First-principles data

zinc-blende GaP in F-43m, S on P's site next to S on P's site, charge +1, spin 1/2, about C2v symmetry, nucleus: P with 4 Ga at 2.32 to 2.36 Å, 6.0 Å from the atom with the most spin, mean of 2 alike
functional: DD-PBE0 on HSE06 geometries
remark: this charge is never the stable one; the isotropic part lacks core polarization
isotropic ³¹P hyperfine coupling a: 62.0 MHz
axial ³¹P hyperfine coupling b (A∥ = a + 2b): 2.94 MHz